DFT results

When a Be_Ti center in cubic titanium carbide (TiC) in Fm-3m is calculated with DFT (r2SCAN), the QTAIM atomic charge q(Be) is 1.68 e, the local magnetic moment on Be is 0 μB, the V_rel is 2.2 Å³ and the minimum Be-C distance is 1.86 Å.

We ran DFT (r2SCAN) on vacancy-mediated migration of beryllium in cubic iridium (Ir) in Fm-3m (Ir-site substitutional–vacancy pair, vacancy also on the Ir site) and found that its Bader charge on Be at the saddle point is 1.63 e, its m_Be at the TS is 0 μB, its relaxation volume at the saddle point is -7.0 Å³ and its d_min(Be-Ir) at the TS is 2.24 Å.